When SnRuSr<sub>2</sub>O<sub>6</sub> (P4/mcc) is calculated with LAK, the total magnetic moment per atom is 0.20 μ_B/atom.
We ran CHGNet 0.3.0 (machine-learned potential) on L12 FeNi<sub>3</sub> and found that its compression modulus is 119 GPa.
When WMoSe4 (Pmmn) (-0.5% biaxial strain in the (010) plane) is calculated with PBE+D3(BJ) (remark: doubtful: the k-points may have missed a band edge, or a crossing of bands), the average electron effective mass is 0.73 mₑ.
We ran DFT-PBEsol on Sc<sub>2</sub>AgNaTe<sub>2</sub>Se<sub>2</sub> (P4/mmm) (applied [110]–[001] shear of +1.8%) and found that its DOS within ~0.2 eV of E<sub>F</sub> is 0.263 states/eV per atom, its ΔE vs. the undeformed cell is 0.341 meV/atom and its shearing stress is 0.280 GPa.
We ran DFT-r2SCAN on half-Heusler yttrium palladium bismuthide (F-43m) (uniaxially strained by +1% along [110]) and found that its average volume per atom is 25.1 Å3/atom.
When NiRu<sub>3</sub>GeSi<sub>3</sub> (Pm) is calculated with DFT-r2SCAN, the DOS within ~0.2 eV of E<sub>F</sub> is 0.362 states/eV per atom.
We ran Stillinger-Weber (force field) on monoclinic Zn4Hg2SeSTe4 (C2, #5) (remark: without LO-TO splitting) and found that its highest phonon wavenumber at q = 0 (without LO–TO splitting) is 396 cm-1.
When AlInPAs (Pmm2) (+2.4% biaxial (001) strain at constant perpendicular cell length) is calculated with DFT-PBE, the ΔE vs. the undeformed cell is 12.20 meV/atom and the ⟨σ<sub>∥</sub>⟩ (tension positive) is 3.109 GPa.
When MoWS<sub>3</sub>Se (Cm) is calculated with PBE+D3(BJ), the average volume per atom is 17.8 Å3/atom.
When Cu<sub>5</sub>As (R32) is calculated with DFT-PBEsol, the calculated band gap is 0.00 eV.
We ran DFT-PBEsol on Mo<sub>3</sub>NbO<sub>8</sub> (C2/m) and found that its average volume per atom is 11.0 Å3/atom.
We ran DFT-PBE on Ag<sub>2</sub>AuAsO<sub>4</sub> (I-42m) (remark: doubtful) and found that its DOS within ~0.2 eV of E<sub>F</sub> is 0.093 states/eV per atom.